DFT results

compound	system	functional	remark	high-frequency dielectric constant along a	clamped-ion permittivity along the b axis	optical-frequency dielectric constant for E ∥ c
perovskite SrTiO3 supercell of 4 formula units with 1 Ti replaced by Sc and another 1 by Ta	lowest arrangement found, stress-free, space group P1, pseudocubic axes a ≤ b ≤ c	PBEsol	the same calculation in PBEsol on the r2SCAN+rVV10 structure missed its lab check	5.29	5.30	5.39
(111)-oriented SrTiO3/CaHfO3 perovskite superlattice	3 and 1 cation planes in turn, stress-free, space group R3, pseudocubic axes a ≤ b ≤ c	LDA	the same calculation in PBEsol on the r2SCAN+rVV10 structure missed its lab check	5.60	5.60	5.62
SrTiO3 (perovskite, 4 f.u. cell, 1 La in place of Sr, 1 Al in place of Ti)	lowest arrangement found, (110) film at 0% biaxial strain, space group P1, pseudocubic axes a ≤ b	LDA	the same calculation in PBEsol on the r2SCAN+rVV10 structure missed its lab check; for one orientation of the dopants	5.62	5.75	5.72
rutile-phase TiO2	(001) film at +3% biaxial strain, space group I-4, the ideal rutile cell's axes a ≤ b	r2SCAN+rVV10	not checked against measurements; from finite fields, so perhaps 2-3% low	5.78	5.78	7.39
(111)-oriented SrTiO3/CaTiO3 perovskite superlattice	1 and 1 cation planes in turn, stress-free, space group Pmn21, pseudocubic axes a ≤ b ≤ c	LDA	the same calculation in PBEsol on the r2SCAN+rVV10 structure missed its lab check	6.32	6.30	6.30
perovskite-structured SrSnO3	(001) film at +3% biaxial strain, space group Pnma, pseudocubic axes a ≤ b	PBEsol	the same calculation in PBEsol on the r2SCAN+rVV10 structure missed its lab check	4.73	4.73	4.61
rutile-structured TiO2 with Ti-site co-substitution of 1 Be and 2 Sb per 8-f.u. supercell	lowest arrangement found, stress-free, space group P1, the ideal rutile cell's axes a ≤ b	PBEsol on r2SCAN+rVV10 geometries	this method missed its lab check; the rutile cell is partly reconstructed	5.49	5.58	6.15
oxygen-deficient Al-doped rutile TiO2 (2 Ti-site Al and 1 O vacancy in 8 f.u.)	lowest arrangement found, (101) film at -2% biaxial strain, space group P1, the ideal rutile cell's axes	PBEsol	the same calculation in PBEsol on the r2SCAN+rVV10 structure missed its lab check	5.65	5.61	6.49
anatase TiO2 with 1 In for Ti and 1 F for O in 8 formula units	lowest arrangement found, stress-free, space group Cmm2, the ideal anatase cell's axes a ≤ b	PBEsol on r2SCAN+rVV10 geometries	this method missed its lab check	5.83	6.34	5.81
Ruddlesden-Popper Sr2TiO4	(001) film at +3% biaxial strain, space group Aea2, the ideal Ruddlesden-Popper cell's axes a ≤ b	LDA	the same calculation in PBEsol on the r2SCAN+rVV10 structure missed its lab check; functionals give different space groups	4.93	4.93	4.82
Sr3Ti2O7 in the Ruddlesden-Popper structure	(001) film at +0.5% biaxial strain, space group I4/mmm, the ideal Ruddlesden-Popper cell's axes a ≤ b	LDA	the same calculation in PBEsol on the r2SCAN+rVV10 structure missed its lab check	5.53	5.53	5.30
Ruddlesden-Popper Sr3Ti2O7 with Sr-site Ba substitution (x = 2/2 per formula unit)	lowest arrangement found, stress-free, space group I4/mmm, the ideal Ruddlesden-Popper cell's axes a ≤ b	r2SCAN+rVV10	not checked against measurements; from finite fields, so perhaps 2-3% low	5.08	5.08	4.86
rutile-phase TiO2	(100) film strained 25% of the way to the lattice of MoO2, space group Pnnm, the ideal rutile cell's axes	LDA	the same calculation in PBEsol on the r2SCAN+rVV10 structure missed its lab check	7.27	7.38	8.86
perovskite-structured LaAlO3	(001) film at -3% biaxial strain, space group I4/mcm, pseudocubic axes a ≤ b	PBEsol	the same calculation in PBEsol on the r2SCAN+rVV10 structure missed its lab check	4.70	4.70	4.95
anatase TiO2 with 2 P for Ti and 2 N for O in 8 formula units	lowest arrangement found, stress-free, space group P21, the ideal anatase cell's axes a ≤ b	PBEsol on r2SCAN+rVV10 geometries	this method missed its lab check	5.95	5.95	5.24
rutile-structured TiO2 with Ti-site co-substitution of 1 Al and 1 P per 8-f.u. supercell	lowest arrangement found, stress-free, space group P1, the ideal rutile cell's axes a ≤ b	PBEsol	the same calculation in PBEsol on the r2SCAN+rVV10 structure missed its lab check	5.40	5.66	6.68
(Al, F) co-doped rutile TiO2 with 1 Al replacing Ti and 1 F replacing O in 8 formula units	lowest arrangement found, (001) film at +2% biaxial strain, space group Cm, the ideal rutile cell's axes a ≤ b	PBEsol	the same calculation in PBEsol on the r2SCAN+rVV10 structure missed its lab check	6.00	6.00	7.28
perovskite CaTiO3 supercell of 8 formula units with 2 Ti replaced by Nb and 1 Ca removed	lowest arrangement found, stress-free, space group P1, pseudocubic axes a ≤ b ≤ c	PBEsol on r2SCAN+rVV10 geometries	this method missed its lab check	6.07	5.93	5.98
perovskite SrTiO3 with 4 Ba for Sr in 8 formula units	one quasi-random cell, (001) film clamped to the lattice of LaNiO3, space group P42mc, pseudocubic axes a ≤ b	LDA	the same calculation in PBEsol on the r2SCAN+rVV10 structure missed its lab check; functionals give different forms of the perovskite cell; for one orientation of the dopants	6.05	6.05	5.12
SrHfO3 (perovskite, 8 f.u. cell, 1 Sc in place of Hf, 1 F in place of O)	lowest arrangement found, stress-free, space group P1, pseudocubic axes a ≤ b ≤ c	PBEsol on r2SCAN+rVV10 geometries	this method missed its lab check	4.38	4.28	4.39
rutile-based superlattice of TiO2 and SiO2 layered parallel to the (100) plane	1 and 3 cation planes in turn, stress-free, space group P2/m, the ideal rutile cell's axes	PBEsol	the same calculation in PBEsol on the r2SCAN+rVV10 structure missed its lab check	4.28	4.40	5.23
coherent periodic TiO2/SnO2 multilayer in the anatase structure with (001)-oriented layers	1 and 1 cation planes in turn, stress-free, space group I-4m2, the ideal anatase cell's axes a ≤ b	PBEsol	the same calculation in PBEsol on the r2SCAN+rVV10 structure missed its lab check	5.47	5.47	5.12
oxygen-deficient Gd-doped rutile TiO2 (2 Ti-site Gd and 1 O vacancy in 8 f.u.)	lowest arrangement found, stress-free, space group Imm2, the ideal rutile cell's axes a ≤ b	PBEsol	the same calculation in PBEsol on the r2SCAN+rVV10 structure missed its lab check; its symmetry isn't settled	5.31	5.31	5.91
rock-salt MgO	(111) film clamped to the lattice of VN, space group R-3m, pseudocubic axes a ≤ b ≤ c	PBEsol	the same calculation in PBEsol on the r2SCAN+rVV10 structure missed its lab check	3.12	3.12	3.12
anatase TiO2 with 2 W for Ti and 1 Ti vacancy in 8 formula units	lowest arrangement found, stress-free, space group P2, the ideal anatase cell's axes a ≤ b	PBEsol on r2SCAN+rVV10 geometries	this method missed its lab check	6.13	6.13	5.57
BaTiO3 (perovskite, 8 f.u. cell, 1 Ga in place of Ti, 1 F in place of O)	lowest arrangement found, stress-free, space group Cm, pseudocubic axes a ≤ b ≤ c	PBEsol	the same calculation in PBEsol on the r2SCAN+rVV10 structure missed its lab check	5.93	5.93	5.39
CaTiO3 (perovskite, 8 f.u. cell, 2 La in place of Ca, 2 Sc in place of Ti)	one quasi-random cell, stress-free, space group P1, pseudocubic axes a ≤ b ≤ c	LDA	the same calculation in PBEsol on the r2SCAN+rVV10 structure missed its lab check	5.84	5.76	5.78
rutile-structured TiO2 with Ti-site co-substitution of 2 Ga and 2 Ta per 8-f.u. supercell	lowest arrangement found, stress-free, space group Cm, the ideal rutile cell's axes a ≤ b	PBEsol on r2SCAN+rVV10 geometries	this method missed its lab check	5.98	5.98	6.76
Ruddlesden-Popper Sr4Ti3O10	(001) film clamped to the lattice of SrVO3, space group Cmce, the ideal Ruddlesden-Popper cell's axes a ≤ b	PBEsol	the same calculation in PBEsol on the r2SCAN+rVV10 structure missed its lab check	5.80	5.80	5.46
coherent periodic TiO2/SiO2 multilayer in the anatase structure with (001)-oriented layers	2 and 2 cation planes in turn, stress-free, space group P21/m, the ideal anatase cell's axes a ≤ b	PBEsol	the same calculation in PBEsol on the r2SCAN+rVV10 structure missed its lab check	5.06	4.91	4.74
perovskite BaTiO3 with 6 Sn for Ti in 8 formula units	one quasi-random cell, stress-free, space group P4mm, pseudocubic axes a ≤ b ≤ c	PBEsol	the same calculation in PBEsol on the r2SCAN+rVV10 structure missed its lab check	5.04	5.04	4.89
TiO2 (anatase, 16 f.u.) with Ti partially replaced by 2 Sc and 1 W	lowest arrangement found, stress-free, space group P-4m2, the ideal anatase cell's axes a ≤ b	PBEsol on r2SCAN+rVV10 geometries	this method missed its lab check; functionals give different space groups	6.44	6.44	5.85